First-principles data

1. rutile RhO2: DFT (PBE) density of states within about 0.4 eV of the Fermi level 0.596 states/eV per atom, Drude plasma energy (mean over directions) 3.582 eV, Drude plasma energy (in the basal plane) 3.733 eV, Drude plasma energy (along c) 3.258 eV, resistivity times mean free path, ρλ (mean over directions) 11.31 10⁻¹⁶ Ω m², resistivity times mean free path, ρλ (in the basal plane) 10.94 10⁻¹⁶ Ω m²
2. Nb2CN in P-3m1, trigonal, neutral Nb-site vacancy (VNb), 36-atom host supercell: DFT (r2SCAN) density of states within about 0.4 eV of the Fermi level 0.345 states/eV per atom
3. Cu in Fm-3m, neutral C interstitial, 27-atom cell: DFT (LDA) density of states within about 0.4 eV of the Fermi level 0.317 states/eV per atom
4. Cu2ZnPbS4 in I-4, tetragonal, neutral Zn-site vacancy (VZn), 32-atom host supercell: DFT (LDA) density of states within about 0.4 eV of the Fermi level 0.387 states/eV per atom
5. Zr4Ti4N5 in P-4m2, Pb substituting for Ti (site 1 of 2), 1 in 8: DFT (LDA) density of states within about 0.4 eV of the Fermi level 0.564 states/eV per atom
6. ordered TiSi0.5Ge0.5 in Pmmm, orthorhombic, Al-on-Ge substitution (AlGe), -1.2% biaxial strain in the (100) plane (indexed on the ordered cell), 1 in 8: r2SCAN+D3(BJ) density of states within about 0.4 eV of the Fermi level 0.570 states/eV per atom
7. Ti2CN in P-3m1, trigonal: DFT (PBEsol) density of states within about 0.4 eV of the Fermi level 0.418 states/eV per atom
8. TiSnSe4, sheet: DFT (r2SCAN) density of states within about 0.4 eV of the Fermi level 0.211 states/eV per atom
9. ordered PtS0.5Se1.5 in Pm, monoclinic: r2SCAN+rVV10 (remark: doubtful: it relaxed to a cell whose proportions differ from the given one's by over 8%) density of states within about 0.4 eV of the Fermi level 0.120 states/eV per atom
10. EuIn2As2 in P63/mmc: DFT (PBEsol) (remark: doubtful) density of states within about 0.4 eV of the Fermi level 0.630 states/eV per atom, spin polarisation near the Fermi level 76.26 %
11. MgCu3S2Se2 in P3m1, trigonal: DFT (PBEsol) density of states within about 0.4 eV of the Fermi level 0.582 states/eV per atom
12. Si3CGe2 in P3m1, trigonal, neutral Si-site vacancy (VSi) (next to 1 C), 24-atom host supercell: DFT (PBEsol) density of states within about 0.4 eV of the Fermi level 0.240 states/eV per atom